Relaxed structures from a DFT study of the Si vacancy at the C core of the 90° Shockley partial in SiC (F-43m)

They can include metastable forms and reference structures, such as a clean host or a free molecule. Learned potentials proposed many of the starting structures, and made any amorphous part.

The defect in the dipole's cell (C288Si287, charge -1, net moment 1 μB), relaxed in r2SCAN:
575
Lattice="15.0888 -15.1411 0.0158 16.9147 15.1411 -0.0209 0 0 12.3218" pbc="T T T"
C 8.448 -7.867 0.007
Si 15.611 -7.253 0.005
C 15.643 -5.363 0.006
C 20.922 -5.392 0.01
Si 22.695 -4.787 0.026
Si 6.599 -4.694 0.007
Si 17.431 -4.736 0.007
C 22.737 -2.923 0.026
C 27.829 -2.9 0.015
C 6.522 -2.803 0.003
C 12.194 -2.819 0.001
C 17.532 -2.849 0.004
Si 2.871 -2.197 0.008
Si 14.035 -2.194 0.005
Si 19.337 -2.225 0.004
C 2.614 -0.31 0.03
C 14.297 -0.312 0.008
Si 0.808 0.321 0.002
Si 16.104 0.32 0
Si 6.05 0.36 0.015
C 16.285 2.21 0.003
C 11.074 2.348 -0.005
Si 18.095 2.834 0.002
Si 23.569 2.765 0.025
Si 12.827 2.902 0.003
C 18.16 4.729 0.003
C 23.559 4.705 0.001
C 12.868 4.768 0.008
Si 19.96 5.344 0.005
Si 25.362 5.348 -0.009
Si 14.632 5.38 0.005
C 9.339 7.244 0.002
C 19.97 7.248 0
C 14.635 7.258 0.008
Si 11.098 7.866 0.026
Si 16.4 7.888 0
Si 21.758 7.885 0.001
C 16.36 9.776 -0.004
C 21.73 9.789 -0.008
Si 12.815 10.37 0.011
Si 18.125 10.407 -0.009
C 18.027 12.297 -0.017
Si 14.457 12.915 -0.016
Si 10.916 0.503 0.14
C 11.07 9.732 0.058
Si 24.471 -2.244 0.204
C 25.136 -0.441 0.524
Si 8.815 0.506 1.165
C 26.538 -0.457 1.303
C 9.409 -2.729 1.447
C 13.057 -12.93 1.538
Si 14.817 -12.295 1.545
C 14.742 -10.405 1.545
C 20.032 -10.371 1.53
Si 11.153 -9.776 1.543
Si 16.508 -9.773 1.546
C 11.143 -7.866 1.541
C 16.489 -7.889 1.545
C 21.775 -7.886 1.541
Si 18.259 -7.258 1.545
Si 12.937 -7.243 1.545
C 18.281 -5.384 1.547
C 7.55 -5.294 1.543
C 12.968 -5.345 1.546
Si 20.055 -4.768 1.55
Si 9.367 -4.657 1.505
Si 14.773 -4.726 1.547
C 20.124 -2.909 1.545
Si 16.699 -2.205 1.544
Si 11.339 -2.148 1.527
C 22.164 -0.502 1.5
C 16.946 -0.321 1.535
Si 18.795 0.294 1.512
Si 30.165 0.316 1.509
C 3.262 2.227 1.531
C 13.651 2.222 1.544
C 18.98 2.19 1.533
C 8.451 2.319 1.466
Si 15.432 2.849 1.544
Si 20.828 2.776 1.534
Si 26.329 2.793 1.52
Si 4.984 2.902 1.515
Si 10.202 2.949 1.526
C 15.498 4.738 1.544
C 20.86 4.695 1.54
C 26.284 4.72 1.524
C 10.221 4.797 1.541
Si 6.699 5.401 1.509
Si 11.989 5.387 1.547
Si 17.28 5.364 1.541
C 22.672 7.249 1.542
C 17.291 7.257 1.54
Si 13.744 7.879 1.549
Si 19.073 7.886 1.538
C 19.04 9.784 1.533
Si 15.456 10.399 1.536
Si 20.819 10.428 1.531
C 15.363 12.285 1.523
Si 17.102 12.931 1.521
C 16.882 14.822 1.516
Si 23.544 -7.288 1.555
Si 7.547 -7.229 1.552
C 23.533 -5.444 1.567
Si 25.269 -4.801 1.632
C 3.822 -2.815 1.552
C 14.877 -2.835 1.55
Si 21.899 -2.286 1.558
Si 26.929 -2.301 1.558
Si 5.607 -2.145 1.566
C 5.335 -0.258 1.612
C 11.758 -0.296 1.591
Si 3.479 0.342 1.561
Si 13.504 0.33 1.562
C 24.506 2.346 1.571
Si 22.667 5.317 1.555
C 11.986 7.25 1.559
C 13.707 9.756 1.55
C 25.223 -2.947 1.73
C 9.093 -0.276 2.893
Si 8.6 -2.102 3.02
C 29.261 -0.33 3.006
Si 21.45 0.209 2.987
Si 27.367 0.278 2.952
C 27.253 2.178 3.049
Si 7.58 2.947 3.015
C 7.581 4.799 3.044
C 15.717 -12.927 3.085
Si 17.466 -12.289 3.09
C 12.058 -10.415 3.082
C 17.396 -10.406 3.086
Si 13.839 -9.78 3.084
Si 19.15 -9.765 3.081
C 8.445 -7.88 3.089
C 13.825 -7.885 3.084
C 19.129 -7.896 3.085
Si 15.608 -7.257 3.085
Si 20.893 -7.281 3.084
Si 10.239 -7.226 3.078
C 15.642 -5.368 3.086
C 20.892 -5.431 3.092
C 10.256 -5.298 3.068
Si 22.657 -4.848 3.103
Si 12.081 -4.7 3.086
Si 17.428 -4.739 3.086
Si 6.651 -4.638 3.089
C 22.637 -3.037 3.107
C 17.527 -2.854 3.086
C 27.832 -2.891 3.098
C 12.163 -2.802 3.097
C 6.644 -2.669 3.089
Si 2.863 -2.2 3.085
Si 14.025 -2.189 3.093
Si 19.326 -2.233 3.079
C 2.622 -0.309 3.084
C 14.298 -0.306 3.114
C 19.58 -0.35 3.073
Si 0.82 0.322 3.066
Si 10.866 0.349 3.092
Si 16.113 0.32 3.089
C 21.701 2.117 3.088
C 11.017 2.239 3.061
C 16.292 2.21 3.08
C 5.824 2.349 3.067
Si 23.568 2.676 3.137
Si 18.102 2.831 3.072
Si 29.039 2.823 3.053
Si 12.793 2.858 3.078
C 12.847 4.739 3.085
C 18.165 4.73 3.077
C 23.565 4.657 3.107
Si 19.967 5.345 3.076
Si 25.36 5.328 3.072
Si 9.343 5.402 3.076
Si 14.62 5.365 3.083
C 14.627 7.247 3.086
C 9.336 7.253 3.086
C 19.98 7.257 3.076
Si 11.101 7.859 3.102
Si 16.395 7.882 3.08
Si 21.774 7.899 3.077
C 11.079 9.713 3.127
C 16.356 9.771 3.075
C 21.762 9.826 3.071
Si 12.814 10.37 3.093
Si 18.121 10.404 3.071
C 18.022 12.294 3.061
Si 14.45 12.923 3.052
Si 6.014 0.499 3.214
Si 24.288 -2.297 3.285
C 23.704 -0.692 4.179
Si 8.107 0.51 4.25
C 22.244 -0.54 4.525
C 26.704 -0.379 4.544
C 13.042 -12.936 4.616
Si 14.81 -12.301 4.623
C 14.737 -10.411 4.625
C 20.031 -10.368 4.631
Si 11.151 -9.781 4.622
Si 16.505 -9.777 4.626
C 11.14 -7.872 4.618
C 16.486 -7.892 4.626
C 21.777 -7.887 4.625
Si 18.256 -7.262 4.625
Si 23.545 -7.285 4.643
Si 7.544 -7.234 4.629
Si 12.935 -7.248 4.622
C 12.969 -5.351 4.621
C 18.276 -5.388 4.629
C 7.548 -5.301 4.628
Si 20.048 -4.783 4.63
Si 9.363 -4.662 4.62
Si 14.773 -4.73 4.625
C 20.102 -2.919 4.637
C 3.804 -2.834 4.619
C 14.881 -2.842 4.627
C 9.4 -2.733 4.618
Si 21.863 -2.369 4.636
Si 26.938 -2.271 4.629
Si 16.697 -2.207 4.624
Si 5.572 -2.147 4.625
C 16.941 -0.323 4.625
Si 3.417 0.333 4.643
Si 13.44 0.342 4.649
Si 18.757 0.302 4.601
Si 30.146 0.31 4.561
C 3.255 2.226 4.619
C 13.639 2.224 4.623
C 18.962 2.195 4.615
C 8.44 2.319 4.55
Si 15.43 2.846 4.618
Si 20.798 2.791 4.606
Si 26.34 2.802 4.618
Si 4.98 2.907 4.619
Si 10.197 2.903 4.599
C 15.495 4.735 4.622
C 20.85 4.703 4.618
C 26.282 4.709 4.611
C 10.216 4.768 4.611
Si 22.658 5.32 4.628
Si 6.7 5.397 4.596
Si 11.983 5.376 4.627
Si 17.28 5.361 4.617
C 11.983 7.242 4.639
C 22.668 7.249 4.619
C 17.29 7.253 4.618
Si 13.744 7.873 4.627
Si 19.071 7.88 4.615
C 13.709 9.747 4.626
C 19.035 9.777 4.61
Si 15.455 10.398 4.613
Si 20.813 10.418 4.608
C 15.362 12.288 4.598
Si 17.103 12.931 4.597
C 16.885 14.824 4.578
C 23.538 -5.436 4.653
Si 25.289 -4.817 4.685
C 25.264 -2.972 4.736
Si 11.294 -2.152 4.651
C 5.162 -0.284 4.68
C 11.575 -0.267 4.696
C 24.563 2.115 4.719
Si 24.982 0.256 5.043
C 7.825 -0.284 5.961
C 10.27 -5.327 6.148
Si 8.317 -2.138 6.092
C 19.605 -0.345 6.128
C 29.359 -0.338 6.118
Si 21.463 0.242 6.091
Si 27.564 0.259 6.078
C 21.686 2.145 6.143
C 5.876 2.254 6.144
Si 29.043 2.829 6.146
Si 7.59 2.933 6.103
C 7.58 4.787 6.13
Si 18.124 10.406 6.15
C 18.026 12.297 6.142
Si 14.462 12.908 6.14
C 15.711 -12.928 6.165
Si 17.46 -12.287 6.169
C 12.056 -10.414 6.164
C 17.396 -10.401 6.167
Si 13.837 -9.779 6.166
Si 19.149 -9.746 6.163
C 8.443 -7.882 6.17
C 13.822 -7.883 6.165
C 19.136 -7.875 6.166
Si 15.607 -7.256 6.167
Si 20.906 -7.259 6.166
Si 10.24 -7.24 6.159
C 15.639 -5.366 6.168
C 20.923 -5.391 6.174
Si 22.698 -4.792 6.194
Si 6.598 -4.696 6.167
Si 12.088 -4.714 6.161
Si 17.427 -4.738 6.168
C 17.525 -2.85 6.171
C 22.744 -2.916 6.202
C 27.836 -2.912 6.167
C 6.522 -2.804 6.163
C 12.192 -2.822 6.162
Si 2.87 -2.198 6.168
Si 14.032 -2.196 6.166
Si 19.322 -2.229 6.166
C 2.614 -0.31 6.189
C 14.293 -0.313 6.167
Si 0.809 0.32 6.159
Si 16.097 0.32 6.155
Si 6.05 0.359 6.176
C 16.284 2.21 6.16
C 27.268 2.157 6.153
C 11.074 2.347 6.155
Si 23.538 2.743 6.209
Si 18.091 2.835 6.153
Si 12.827 2.902 6.162
C 18.158 4.729 6.159
C 23.552 4.674 6.175
C 12.868 4.768 6.168
Si 19.958 5.343 6.157
Si 25.352 5.327 6.154
Si 9.346 5.387 6.151
Si 14.631 5.38 6.164
C 9.339 7.239 6.162
C 19.969 7.246 6.157
C 14.634 7.258 6.167
Si 11.1 7.858 6.183
Si 16.399 7.887 6.159
Si 21.758 7.881 6.157
C 11.074 9.719 6.211
C 16.359 9.775 6.155
C 21.73 9.786 6.15
Si 12.818 10.361 6.167
Si 24.514 -2.305 6.325
Si 10.916 0.502 6.299
C 25.099 -0.485 6.832
Si 8.815 0.505 7.326
C 26.613 -0.488 7.498
C 9.408 -2.731 7.608
C 8.451 2.318 7.627
C 13.056 -12.934 7.698
Si 14.817 -12.296 7.705
C 14.741 -10.406 7.705
C 20.033 -10.37 7.691
Si 11.133 -9.802 7.706
Si 16.508 -9.772 7.706
C 11.131 -7.884 7.703
C 16.491 -7.886 7.706
C 21.777 -7.887 7.702
Si 12.93 -7.252 7.706
Si 18.262 -7.253 7.706
Si 23.547 -7.294 7.716
Si 7.545 -7.23 7.711
C 23.541 -5.45 7.729
C 12.964 -5.351 7.708
C 18.289 -5.373 7.708
C 7.548 -5.295 7.703
Si 20.065 -4.757 7.712
Si 9.366 -4.659 7.666
Si 14.769 -4.729 7.709
C 20.143 -2.875 7.71
C 3.821 -2.815 7.712
C 14.872 -2.837 7.713
Si 21.921 -2.28 7.727
Si 26.961 -2.329 7.723
Si 16.69 -2.206 7.708
Si 5.607 -2.145 7.726
Si 11.337 -2.149 7.688
C 22.168 -0.39 7.671
C 16.926 -0.319 7.697
Si 3.479 0.341 7.721
Si 13.502 0.33 7.722
Si 18.75 0.306 7.675
Si 30.174 0.312 7.665
C 3.263 2.226 7.691
C 13.651 2.222 7.704
C 18.962 2.196 7.694
Si 26.269 2.729 7.701
Si 15.432 2.85 7.704
Si 20.798 2.798 7.697
Si 4.985 2.902 7.676
Si 10.203 2.948 7.687
C 15.498 4.738 7.705
C 20.85 4.706 7.7
C 26.247 4.67 7.69
C 10.222 4.795 7.702
Si 22.657 5.326 7.714
Si 6.699 5.4 7.67
Si 11.99 5.386 7.708
Si 17.28 5.364 7.701
C 11.986 7.248 7.721
C 17.291 7.258 7.7
C 22.668 7.252 7.7
Si 13.745 7.877 7.71
Si 19.073 7.885 7.697
C 13.708 9.753 7.712
C 19.039 9.784 7.693
Si 15.457 10.396 7.697
Si 20.818 10.428 7.69
C 15.365 12.282 7.683
Si 17.104 12.929 7.681
C 16.888 14.821 7.674
Si 25.286 -4.829 7.791
C 5.335 -0.258 7.772
C 11.757 -0.297 7.751
C 24.383 2.114 7.801
C 25.256 -2.987 7.879
Si 23.914 0.234 8.054
C 9.093 -0.276 9.054
Si 27.419 0.271 9.117
C 15.719 -12.927 9.244
Si 17.467 -12.287 9.25
C 12.057 -10.416 9.242
C 17.398 -10.404 9.246
Si 13.838 -9.78 9.244
Si 19.152 -9.762 9.242
C 8.443 -7.877 9.249
C 13.825 -7.885 9.244
C 19.133 -7.891 9.245
Si 15.609 -7.255 9.246
Si 20.897 -7.275 9.244
Si 10.237 -7.227 9.239
C 15.644 -5.366 9.246
C 10.256 -5.298 9.228
Si 12.079 -4.701 9.247
Si 17.431 -4.736 9.248
Si 6.65 -4.636 9.249
C 17.53 -2.85 9.246
C 6.644 -2.668 9.249
Si 2.863 -2.2 9.246
Si 19.324 -2.227 9.248
Si 8.6 -2.102 9.181
C 2.622 -0.309 9.245
C 19.545 -0.339 9.228
C 29.289 -0.332 9.168
Si 0.821 0.322 9.228
Si 21.345 0.26 9.206
C 11.018 2.239 9.223
C 16.289 2.212 9.244
C 27.255 2.173 9.21
C 5.824 2.349 9.228
Si 18.095 2.836 9.241
Si 29.039 2.824 9.211
Si 7.58 2.947 9.176
Si 12.793 2.858 9.24
C 12.847 4.739 9.248
C 18.163 4.733 9.241
C 7.582 4.799 9.205
Si 25.354 5.334 9.236
Si 9.345 5.4 9.237
Si 14.621 5.365 9.246
Si 19.962 5.351 9.243
C 14.627 7.248 9.249
C 9.339 7.251 9.248
C 19.979 7.261 9.238
Si 16.396 7.882 9.242
Si 21.771 7.906 9.237
C 16.356 9.771 9.238
C 21.761 9.83 9.23
Si 18.121 10.404 9.232
C 18.022 12.294 9.223
Si 14.459 12.919 9.218
C 20.902 -5.42 9.251
Si 22.669 -4.845 9.261
C 22.673 -3.021 9.261
C 27.843 -2.9 9.271
C 12.161 -2.803 9.258
Si 14.021 -2.189 9.255
C 14.293 -0.306 9.277
Si 10.866 0.349 9.254
Si 16.103 0.323 9.255
C 21.666 2.154 9.258
Si 23.537 2.768 9.326
C 23.548 4.692 9.274
Si 11.104 7.857 9.269
C 11.084 9.709 9.299
Si 12.82 10.364 9.261
Si 24.352 -2.34 9.438
Si 6.014 0.499 9.375
C 23.842 -0.506 9.902
Si 8.107 0.51 10.411
C 22.313 -0.508 10.583
C 26.745 -0.362 10.692
Si 30.153 0.312 10.729
C 8.44 2.319 10.711
C 16.889 14.824 10.743
C 13.049 -12.933 10.772
Si 14.815 -12.299 10.782
C 14.741 -10.408 10.784
C 20.032 -10.367 10.791
Si 11.157 -9.772 10.782
Si 16.508 -9.774 10.786
C 11.144 -7.865 10.778
C 16.49 -7.888 10.786
C 21.779 -7.884 10.784
Si 18.26 -7.256 10.785
Si 23.547 -7.282 10.802
Si 7.544 -7.226 10.79
Si 12.938 -7.243 10.783
C 18.285 -5.379 10.788
C 23.542 -5.433 10.811
C 7.548 -5.295 10.788
C 12.971 -5.348 10.782
Si 20.06 -4.769 10.79
Si 9.364 -4.659 10.781
Si 14.775 -4.727 10.786
C 20.129 -2.899 10.787
C 3.804 -2.833 10.781
C 14.882 -2.84 10.787
C 9.401 -2.731 10.779
Si 21.903 -2.334 10.787
Si 26.941 -2.257 10.798
Si 11.294 -2.15 10.813
Si 16.698 -2.205 10.788
Si 5.572 -2.146 10.786
C 5.162 -0.284 10.841
C 16.938 -0.32 10.787
Si 3.417 0.333 10.805
Si 13.439 0.342 10.813
Si 18.752 0.307 10.781
C 3.256 2.227 10.78
C 13.639 2.224 10.786
C 18.959 2.2 10.784
Si 15.429 2.846 10.784
Si 20.794 2.801 10.795
Si 26.35 2.823 10.777
Si 4.98 2.908 10.78
Si 10.197 2.903 10.761
C 15.496 4.736 10.785
C 20.848 4.713 10.787
C 26.289 4.727 10.769
C 10.217 4.768 10.773
Si 22.651 5.349 10.795
Si 6.701 5.399 10.756
Si 11.984 5.377 10.791
Si 17.28 5.361 10.783
C 11.984 7.243 10.805
C 17.29 7.254 10.781
C 22.665 7.267 10.78
Si 13.744 7.873 10.792
Si 19.072 7.882 10.779
C 13.71 9.748 10.795
C 19.035 9.778 10.772
Si 15.456 10.399 10.778
Si 20.813 10.42 10.77
C 15.363 12.289 10.765
Si 17.104 12.931 10.762
Si 25.289 -4.804 10.856
C 25.259 -2.951 10.923
C 11.575 -0.267 10.858
C 24.571 2.168 10.856
Si 24.993 0.3 11.099
C 7.825 -0.284 12.122
Si 27.557 0.284 12.236
C 15.712 -12.927 12.327
Si 17.46 -12.287 12.33
C 12.067 -10.402 12.323
C 17.397 -10.4 12.327
Si 13.845 -9.772 12.326
Si 19.15 -9.745 12.324
C 13.828 -7.878 12.325
C 19.136 -7.875 12.326
Si 20.906 -7.258 12.325
Si 10.246 -7.23 12.32
C 10.273 -5.32 12.308
Si 12.091 -4.709 12.322
Si 8.318 -2.136 12.253
C 19.639 -0.346 12.269
C 29.353 -0.332 12.285
Si 21.586 0.216 12.277
C 21.724 2.139 12.305
C 27.292 2.184 12.302
C 5.876 2.254 12.304
Si 29.059 2.841 12.3
Si 7.59 2.934 12.263
C 7.581 4.788 12.29
Si 9.345 5.39 12.312
